Computed values

[PBE0-D3(BJ)//ωB97X-D3(BJ) (ωB97X-V for some structures)] reactant complex of the gas-phase oxidative addition Ru(PhEt) + CH3OH → RuH(CH3O)(PhEt), triplet; PhEt: ethylbenzene (remark: not checked against measurements): enthalpy at 298 K relative to the separated reactants = -56.0 kJ/mol
[RPBE ΔSCF on r²SCAN+rVV10 geometries] adsorbate-free (111) surface of CoSi₂ with Si/Co/Si as its top three atomic layers, surface Si atom (bonded to 3 Co and 3 Si, and to S of the adsorbate; level with the adsorbate-free surface's top heavy atom) beside reacted SF4 (split into FS (on Co and Si) and 3 × F (on Si)), θ = 0.91 nm⁻² (remark: its lab check passed, but had no case like this; other products may be lower): core-level Si 2p3/2 binding energy (from the Fermi level, calibrated to one measured line) = 99.45 eV, core-level Si 2p3/2 binding-energy shift (relative to the substrate's own line) = -0.05 eV
[CCSD(T)//ωB97X-D3(BJ)] gas-phase ion-pair formation e⁻ + AsN → As⁻ + N⁺ + e⁻, parent molecule: arsenic mononitride (remark: not checked against measurements): thermochemical threshold energy at 0 K = 18.54 eV
[rev-vdW-DF2] elementary step CH₂NCH₂* → CH₂N* + CH₂* on TiN(100) with mixed N/Ti termination (remark: this method missed its lab check): activation barrier from the adsorbed reactant = 1.87 eV
[r²SCAN+rVV10] diamond(100) slab with H surface coverage of 19.8 atoms per square nanometre, built from the bare (2×1) surface with symmetric dimers, reaction H(g) → H(surface), 1.01 nm^2 surface supercell (remark: this method missed its lab check on metals; a rebuilt layer, which a real surface needn't reach; r2SCAN+rVV10's magnetism here may be an artefact): mean reaction energy (from zero up to this coverage) = -3.92 eV
[PBE0-D3(BJ)//ωB97X-D3(BJ)] the gas-phase dissociation CH2OMe → HCHO + CH3, parent molecule: methoxymethyl radical (remark: not checked against measurements): bond dissociation energy at 0 K = 0.51 eV
[r2SCAN] HfZrO₄ (Pc, monoclinic), silicon interstitial defect, alloy with ordered site occupancies, in the most stable geometry found along its diffusion pathway (remark: a rival form or path lies close; not checked against measurements): lowest principal value of the elastic dipole (positive if it expands the crystal) (charge +4, Fermi level at the valence band top) = 10.0 eV, middle principal value of the elastic dipole (positive if it expands the crystal) (charge +4, Fermi level at the valence band top) = 18.6 eV, highest principal value of the elastic dipole (positive if it expands the crystal) (charge +4, Fermi level at the valence band top) = 43.3 eV
[LDA] wurtzite Zn0.67Mg0.33O with Sn on 2.08% of the cation sites and compensating vacancies on 2.08% of the cation sites, stress-free, one quasi-random Zn30Mg16SnO48 cell (remark: the same calculation in r2SCAN+rVV10 missed its lab check): optical permittivity perpendicular to c = 4.05, optical permittivity along c = 4.16
[HSE06 + transition-state theory with a kT/h prefactor] oxygen vacancy (V_O) close to the interface between amorphous HfO₂ and amorphous InGaZn₄O₇, 2.0 Å into the amorphous InGaZn4O7 from interface 2, total charge +1, reaction: H in the O vacancy → the vacancy + H on a nearby anion (remark: one path at one site in one model; may include a change elsewhere in the stack; not checked against measurements): log10 of the zero-point-corrected forward rate per second (at 125 °C) = -10.6, log10 of the zero-point-corrected forward rate per second (at 400 °C) = -0.8, log10 of the zero-point-corrected reverse rate per second (at 125 °C) = -5.6, log10 of the zero-point-corrected reverse rate per second (at 400 °C) = 2.2
[LDA + Landauer transport] hcp Ru(0001) / L10 TiAl(101) junction, bottom layer first, 4 lower to 2 upper surface cells, strain at most 2.7%, close-packed rows parallel (remark: the same calculation in r2SCAN missed its lab check on sharp joins of pure metals; an idealized interface; its magnetic state is unsure): specific resistance of one spin channel alone (spin up) = 2.01 fΩ m², specific resistance of one spin channel alone (spin down) = 2.01 fΩ m²
[RPBE//rev-vdW-DF2] the reaction WHCl5* + H* → WCl5* + H2* on W(110) (remark: a pose with a barely broken bond is lower; only an estimate, as no saddle converged): activation barrier from the separately adsorbed reactants = 1.67 eV
[B3LYP-D4/C-PCM with 12 explicit outer waters] [Au(C₂O₄)(H₂O)₂]⁺ in aqueous solution, square planar, singlet, ligand bound by 2 carboxyl O; ligand, in any protonation state: oxalate: mean bond length from Au to the ligand's carboxyl O = 1.994 Å, mean bond length from Au to water = 2.008 Å, number of hydrogen bonds donated to the outer waters = 4, number of hydrogen bonds accepted from the outer waters = 2
[scalar-relativistic r²SCAN] neutral He atom interacting with a neutral Bi atom in vacuum, lowest-energy state found, ratio of the interatomic potential to the unscreened nuclear repulsion (remark: not checked against measurements; lacks spin-orbit coupling, which matters here): screening function (2 Å apart) = 0.00129, screening function (2.2 Å apart) = 0.000815, screening function (2.4 Å apart) = 0.000509, screening function (2.6 Å apart) = 0.000315, screening function (2.8 Å apart) = 0.000194, screening function (3 Å apart) = 0.000118
[r2SCAN] amorphous Ga-Zn-O with Ga:Zn = 1:1, O atom (bonded to 1 Ga and 2 Zn; 3.97 Å from the defect) at an O vacancy holding one H (charge +1; as H on metal; the missing O was bonded to 2 Ga and 1 Zn; nearest metals Zn at 1.9 Å, Ga at 2.1 Å, Ga at 2.2 Å, Ga at 3.2 Å and Zn at 3.2 Å) (remark: not checked against measurements; a learned potential made the glass; without the cell's charged background, about 0.2 eV higher per unit of positive charge; with the core hole its sign may differ): initial-state O 1s binding-energy shift (relative to its element's mean in the defect-free film) = -0.45 eV, initial-state O 1s binding-energy shift (relative to the same atom without the defect) = -0.17 eV
[detailed balance with unit sticking on r²SCAN+rVV10//rev-vdW-DF2] CH3Cl adsorbed on Si-terminated PtSi(011) (axes b < a < c) (remark: the same calculation in rev-vdW-DF2 missed its lab check on binding energies): log10 of the desorption rate constant in s⁻¹ (200 °C) = 10.6, log10 of the desorption rate constant in s⁻¹ (300 °C) = 11.2, log10 of the desorption rate constant in s⁻¹ (400 °C) = 11.6
[LAK + Landauer transport] O_i at an asymmetric Σ27 GB in bcc Mo ((1 4̄ 1)/(1̄1 4̄ 5), 35.4°), site no. 36 of 87 in order of increasing energy from a machine-learning potential, 0.79 solutes per nm² (remark: the same calculation in r2SCAN missed its lab check on pure metals' clean boundaries): specific resistance added to the clean boundary's = 0.050 fΩ m², specific resistance = 1.05 fΩ m², mean electron reflection probability (incident from the (1 -4 1) grain) = 55.6 %, mean electron reflection probability (incident from the (-11 -4 5) grain) = 54.7 %, Landauer conductance per area = 0.5272 ×10¹⁵ S/m²